YSc2Al2N5 (C2/m), neutral H interstitial, 30-atom cell, from the pure elements; PET-OMat-S (machine-learned potential); defect formation energy 2.30 eV
MoS$_{4}$W (P-6m2), neutral S self-interstitial, 24-atom supercell, referenced to the pure elements; rev-vdW-DF2; defect formation energy 2.66 eV
HfB2 (P-3m1), neutral N interstitial, 54-atom cell, B-rich; PET-OMat-S (machine-learned potential); defect formation energy 3.24 eV
lanthanum yttrium oxide (P2$_{1}$/m), neutral O vacancy defect (next to 3 La and 1 Y), 30-atom supercell, referenced to the pure elements; SevenNet-0 (machine-learned potential); defect formation energy 6.66 eV
Mo$_{7}$N$_{8}$Ti (P3m1), neutral N vacancy defect (site 3 of 4), 32-atom supercell, referenced to the pure elements; DFT (PBE) (remark: doubtful: it includes the strain energy of another functional's geometry); defect formation energy 1.87 eV
In$_{6}$NP$_{5}$ (P2), neutral antisite In on the P sublattice (site 3 of 3), 24-atom supercell, referenced to the pure elements; AM05 (remark: doubtful: it includes the strain energy of another functional's geometry); defect formation energy 2.06 eV
C$_{3}$GeSi$_{4}$ (P-43m), neutral Ge self-interstitial, 32-atom supercell, referenced to the pure elements; PBE+D3(BJ) (remark: doubtful: it includes the strain energy of another functional's geometry); defect formation energy 2.82 eV
A15 GeV$_{3}$, neutral antisite Ge on the vanadium sublattice, supercell of 32 atoms, under vanadium-rich conditions; PET-MAD-S 1.6 (machine-learned potential); defect formation energy 2.26 eV
AgAuO (Cmme), neutral antisite Au on the Ag sublattice, 24-atom supercell, referenced to the pure elements; DFT (PBEsol); defect formation energy 0.41 eV
CdZrN2 (R-3m), neutral Cd vacancy, 28-atom cell, from the pure elements; DFT (PBE) (remark: doubtful: it includes the strain energy of another functional's geometry); defect formation energy 2.18 eV
HfSTe (P3m1), neutral Te vacancy defect (site 1 of 4), 36-atom supercell, referenced to the pure elements; MACE-MPA-0 (machine-learned potential) (remark: doubtful: it includes the strain energy of another functional's geometry); defect formation energy 2.03 eV
rhombohedral chromium(III) chloride, neutral Cr vacancy defect, supercell of 32 atoms, under chromium-rich conditions; DFT-LDA (remark: doubtful: it includes the strain energy of another functional's geometry); defect formation energy 4.80 eV
beta-potassium carbonate, neutral Cu interstitial, 36-atom supercell, referenced to the pure elements; r2SCAN+D4 (remark: doubtful: it includes the strain energy of another functional's geometry); defect formation energy 4.21 eV
N$_{3}$NbTaTi (P3), neutral Ti vacancy defect, 36-atom supercell, referenced to the pure elements; RPBE (remark: doubtful: it includes the strain energy of another functional's geometry); defect formation energy 5.69 eV
Si$_{4}$TiV (P2/c), neutral Si vacancy defect (next to 5 Si, 2 Ti and 3 V), 24-atom supercell, referenced to the pure elements; WC (remark: doubtful: it includes the strain energy of another functional's geometry); defect formation energy 2.30 eV
Ba$_{2}$HfO$_{6}$Zr (P4/mmm), neutral Zr vacancy defect, 40-atom supercell, referenced to the pure elements; MACE-MPA-0 (machine-learned potential); defect formation energy 15.53 eV
hafnium titanate (P2$_{1}$), neutral O vacancy defect (site 4 of 4), 24-atom supercell, referenced to the pure elements; DFT (PBEsol); defect formation energy 5.22 eV
CN$_{4}$Ti$_{5}$ (C2/m), neutral Ti vacancy defect (next to 2 C and 4 N), 30-atom supercell, referenced to the pure elements; PET-OMAD-S (machine-learned potential); defect formation energy 4.88 eV
NbZr3O8 (Pmm2), neutral O vacancy (site 2 of 6), 24-atom cell, from the pure elements; SevenNet-0 (machine-learned potential); defect formation energy 5.57 eV
GaMo$_{4}$S$_{4}$Se$_{4}$ (Cm), neutral Ga self-interstitial, 26-atom supercell, referenced to the pure elements; DFT (PBE) (remark: doubtful: it includes the strain energy of another functional's geometry); defect formation energy 2.49 eV
NbSi3C4 (P3m1), neutral Li interstitial, 32-atom cell, from the pure elements; DFT (r2SCAN) (remark: doubtful); defect formation energy 0.89 eV
SeTe (P2), neutral Se vacancy defect (next to 1 Se and 1 Te), supercell of 24 atoms, under selenium-rich conditions; DFT-LDA (remark: doubtful); defect formation energy 1.03 eV
Ta3Ge2Si4 (C2), neutral Si vacancy (next to 5 Si and 5 Ta), 27-atom cell, from the pure elements; MACE-MPA-0 (machine-learned potential); defect formation energy 1.74 eV
MoS$_{2}$Se$_{2}$Ti (P3m1), neutral Mo self-interstitial, 24-atom supercell, referenced to the pure elements; DFT (r2SCAN) (remark: doubtful: it includes the strain energy of another functional's geometry); defect formation energy -0.79 eV
GaInSe$_{2}$, neutral Ga vacancy defect in a sheet, 48-atom supercell, referenced to the pure elements; DFT (r2SCAN); defect formation energy 2.59 eV
AgInLi$_{2}$ (F-43m), neutral Li vacancy defect (next to 4 In and 4 Li), 32-atom supercell, referenced to the pure elements; WC (remark: doubtful: it includes the strain energy of another functional's geometry); defect formation energy 1.04 eV
Nb$_{3}$Rh (Pm-3n), neutral Nb vacancy defect, supercell of 32 atoms, under rhodium-rich conditions; PET-OMat-S (machine-learned potential); defect formation energy 2.50 eV
GeIrPd (P4/nmm), neutral Ge vacancy defect, 24-atom supercell, referenced to the pure elements; DFT (PBEsol) (remark: doubtful: the cell's symmetry or starting geometry may have kept it from a lower structure); defect formation energy 3.41 eV
Hf2Ti2C3N (R3m), neutral C vacancy (site 3 of 3), 32-atom cell, from the pure elements; PET-OMat-S (machine-learned potential); defect formation energy 1.43 eV
In5P3As2 (Cm), neutral P vacancy (site 1 of 2), 30-atom cell, from the pure elements; PET-OMat-S (machine-learned potential); defect formation energy 2.13 eV
GeO$_{8}$SiZr$_{2}$ (Cmm2), neutral O vacancy defect (site 4 of 4), 24-atom supercell, referenced to the pure elements; MACE-MPA-0 (machine-learned potential); defect formation energy 4.54 eV
AlN$_{2}$Sc (R-3m), neutral Al vacancy defect, 28-atom supercell, referenced to the pure elements; DFT (PBEsol); defect formation energy 7.99 eV